Relaxed structures from a DFT study of one impact of a neutral 50 eV Ar atom on α-quartz SiO2(0001) with 9.7 geminal silanols per nm², after 6.3 exchanges per nm² of OH for Cl; incident along the normal, on a line that passes 1.52 Å from Cl 0.7 Å above the top and 1.33 Å from O 2.2 Å below the top

They can include metastable forms, forms that only their symmetry keeps from distorting, and reference structures, such as a clean host or a free molecule. Many lattices were held, and may come from another functional. Learned potentials proposed many of the starting structures, and made any amorphous part.

A slab after an impact (1 Ar, 9 Cl, 19 H, 75 O and 35 Si atoms), relaxed in r2SCAN with the first 49 atoms held:
139
Lattice="6.4392 11.153 0 -12.8783 0 0 0 0 26.1" pbc="T T F"
O -7.98 0.035 2
H 0.004 0.703 2.009
O 0.299 1.628 2
H -4.596 2.296 2.009
O -4.301 3.221 2
H -9.195 3.89 2.009
O -8.9 4.815 2
H -0.916 5.483 2.009
O -0.621 6.408 2
H -5.515 7.076 2.009
O -5.221 8.001 2
H 2.764 8.669 2.009
O 3.058 9.595 2
H -1.836 10.263 2.009
H -6.244 0.006 2.192
H -10.844 1.599 2.192
H -2.565 3.192 2.192
H -7.164 4.786 2.192
H 1.115 6.379 2.192
H -3.485 7.972 2.192
H 4.794 9.565 2.192
O -5.337 0.274 2.441
O -9.937 1.867 2.441
O -1.658 3.46 2.441
O -6.257 5.053 2.441
O 2.022 6.647 2.441
O -2.578 8.24 2.441
O -7.177 9.833 2.441
Si -8.772 0.968 3.098
Si -0.493 2.562 3.098
Si -5.092 4.155 3.098
Si 3.187 5.748 3.098
Si -1.413 7.341 3.098
Si -6.012 8.935 3.098
Si 2.267 10.528 3.098
O -3.202 0.513 3.697
O -7.801 2.107 3.697
O 0.478 3.7 3.697
O -4.122 5.293 3.697
O -8.721 6.887 3.697
O -0.442 8.48 3.697
O -5.042 10.073 3.697
O -0.869 1.538 4.291
O -5.468 3.131 4.291
O -10.068 4.724 4.291
O -1.789 6.317 4.291
O -6.388 7.911 4.291
O 1.891 9.504 4.291
O -2.709 11.097 4.291
Si -2.139 0.746 4.906
Si -6.707 2.345 4.901
Si -3.076 5.553 4.914
Si -7.643 7.103 4.898
Si 0.583 8.789 4.925
Si -4.037 10.386 4.917
Si 1.387 4.106 4.963
O -6.386 0.892 5.495
O -7.017 5.762 5.55
O 4.792 10.482 5.521
O -2.62 4.141 5.556
O 1.204 7.535 5.701
O -3.609 9.036 5.68
O -11.282 0.183 5.95
Ar -9.129 2.189 5.909
O 1.376 2.813 5.944
O 0.603 5.142 5.92
O -2.822 1.601 6.107
O -3.744 6.441 6.1
O 4.51 7.923 6.089
O -0.239 9.589 6.079
O -6.952 3.278 6.211
Si 4.453 9.414 6.694
Si -0.244 11.058 6.735
Si -2.887 3.084 6.756
Si -7.225 4.741 6.794
Si 0.802 6.458 6.828
Si -3.853 7.897 6.8
Si -11.49 1.483 6.883
O -8.755 4.88 7.301
O 2.98 9.658 7.3
O -8.088 0.134 7.52
O -4.315 3.278 7.467
O -5.312 8.006 7.501
O -0.033 1.451 7.642
O -0.509 6.857 7.671
O -5.445 0.107 7.752
O -1.805 3.306 7.944
O 1.985 6.293 7.907
O -2.744 8.129 7.941
O 5.477 9.54 7.937
O -10.389 1.461 8.1
O -6.253 4.903 8.09
Si 2.23 10.495 8.444
Si -9.578 5.589 8.493
Si -6.12 8.85 8.625
Si -9.003 0.854 8.671
Si -0.63 2.518 8.714
Si -5.098 3.935 8.715
Si -1.49 7.543 8.766
O -3.236 0.429 9.149
O 0.474 3.598 9.188
O -8.684 6.735 9.185
O -5.214 10.053 9.208
O -8.125 2.027 9.367
O -5.65 2.705 9.623
O -9.986 4.463 9.583
O -4.12 4.869 9.596
O -0.793 8.779 9.552
O 1.7 9.492 9.61
O -1.966 6.39 9.787
O -2.897 10.953 9.844
O -6.516 7.907 9.883
O -1.129 1.679 10.006
O -6.484 0.162 10.223
Si -6.795 1.758 10.261
Si 1.491 4.149 10.317
Si 0.254 9.721 10.332
Si -2.303 0.678 10.434
Si -4.096 10.032 10.382
Si -2.89 5.324 10.538
Si -7.762 7.058 10.469
O -3.49 8.568 10.639
O -1.906 4.134 10.996
O 4.699 10.419 10.994
Cl 0.862 5.87 11.186
H 3.974 8.736 11.333
Cl -7.114 5.394 11.399
H -3.816 8.02 11.377
H -2.276 3.436 11.565
O 4.272 7.843 11.618
Cl -11.064 2.791 11.767
H 5.236 10.432 11.812
Cl -3.403 1.513 11.952
Cl -4.907 10.68 12.133
Cl -7.085 2.201 12.213
Cl -3.703 6.058 12.284
Cl 0.348 9.217 12.281
H 4.794 8.465 13.257
Cl 5.131 9.347 14.159
